Calculated properties

Calculations on Sr2CaSn6 in C2/m with DFT-r2SCAN (remark: metallic, and in good metals electrons carry most of the heat) yield a ratio of bulk to shear moduli (K/G) of 2.79, a v<sub>l</sub> of 3.18 km/s, a transverse speed of sound of 1.57 km/s, a mean acoustic wave velocity of 1.76 km/s, a Debye temperature θ<sub>D</sub> of 167 K and a glass limit of κ<sub>lat</sub> of 0.36 W m-1 K-1.
With r2SCAN + SOC, we obtain for Fr<sub>2</sub>CuH<sub>3</sub> in C2/c a spin splitting ΔE<sub>VB</sub> of 0.00 meV, a valence-band spin-splitting constant of 0.00 eV Å, a conduction band spin-splitting energy of 0.00 meV and a spin-splitting strength α in the conduction band of 0.00 eV Å.
With r2SCAN+rVV10, we obtain for Cs<sub>2</sub>Rb<sub>2</sub>BeSb<sub>2</sub> in R-3m an EFG tensor eigenvalue V<sub>zz</sub> for Cs of 6.97 ×10²¹ V/m², a cesium electric field gradient (EFG) asymmetry parameter of 0.00, a magnitude of e²qQ/h at the Cs site of 0.578 MHz, a highest nuclear quadrupole resonance frequency of cesium of 0.124 MHz, an EFG tensor eigenvalue V<sub>zz</sub> for Rb of 0.35 ×10²¹ V/m² and a rubidium electric field gradient (EFG) asymmetry parameter of 0.00.
Calculations on SrMg2Si2 in I4/mmm with DFT-r2SCAN yield an average interband dielectric loss factor ε″ over the 800–2500 nm band of 6.7.